[HSE06] 4H-SiC in P63mc, Si on C's site next to a vacancy of C, 4H polytype, charge -1, spin 1/2, on the quasi-cubic site of C and the quasi-cubic site of C, about C1 symmetry, nucleus: C with 4 Si at 1.86 to 1.90 Å, 4.79 Å from the atom with the most spin: A(¹³C) principal value (smallest in magnitude) = 10.2 MHz, A(¹³C) principal value (second largest in magnitude) = 10.4 MHz, largest-magnitude principal value of the ¹³C hyperfine tensor = 15.9 MHz, core polarisation term of the ¹³C isotropic HFCC = -1.67 MHz